Calculated properties

2,2,6,6-tetramethyl-3,5-heptanedione (enol) adsorbed on hydroxylated monoclinic HfO2(-111), with 2.3 terminal OH and 2.3 bridging OH per nm², molecular adsorption, coverage 0.57 nm⁻² by RPBE-D3//r2SCAN+rVV10 (remark: not checked against measurements; at best metastable, as a reacted form is lower in r2SCAN+rVV10) -> adsorption energy (negative if bound) -1.30 eV
Et2S adsorbed on α-cristobalite SiO2(101) with 4.9 single silanols per nm², coverage 0.61 per nm², intact by RPBE-D3//r2SCAN+rVV10 (remark: the same calculation in r2SCAN+rVV10 missed its lab check) -> adsorption energy (negative if bound) -0.71 eV
Si(nPr)Cl3 adsorbed on Si(100)-(2×1), with one Cl on each dimer atom, molecular adsorption, coverage 0.85 nm⁻² by RPBE-D3//r2SCAN+rVV10 (remark: not checked against measurements) -> adsorption energy (negative if bound) -0.38 eV
atomic O on NH₂/NH-covered β-Si₃N₄(0001) (6.0 and 6.0 per square nanometre, respectively), adsorbate density 0.67 nm^-2 by r2SCAN+rVV10 (remark: not checked against measurements; at best metastable, as a reacted form is lower in r2SCAN+rVV10) -> adsorption energy (negative if bound) -2.35 eV, adsorption energy referenced to half a gas-phase O₂ molecule 0.49 eV
CF₃ on θ = 0.25 ML O (hcp hollows, 2×2) on Ru(0001), molecular adsorption, coverage 0.99 nm⁻² by r2SCAN+rVV10 (remark: not checked against measurements) -> adsorption energy (negative if bound) -2.28 eV
C₂H₂ on an amorphous Al₂O₃ film surface with [OH] = 7.2 nm⁻², molecular adsorption, coverage 0.90 nm⁻² by HSE06-D3//r2SCAN+rVV10 (remark: not checked against measurements; one small patch, and a learned potential made the glass; the surface is metastable, as it has a lower form; at best metastable, as a reacted form is lower in r2SCAN+rVV10) -> adsorption energy (negative if bound) -0.48 eV